First-principles data

model SiOCH (amorphous SiO2, methylated, Si-CH3: 2.8/nm², OH: 1.4/nm²) after the step MoF6 + O-H* → O-MoF5* + HF, H2 adsorbed, 10 Pa gas pressure, 1.45 nm² cell | transition-state theory on ωB97M-V//r2SCAN+rVV10 (remark: not checked against measurements; one patch of a glass that a learned potential made; the slab may have a lower form) | lg θeq for molecular adsorption at 250 °C, with no reactions considered: -7.0